Calculated properties

Within LDA, PdPtSbBi (space group P3m1) (remark: doubtful: it includes the strain energy of another functional's geometry) is found to have an enthalpy of formation of -0.36 eV per atom.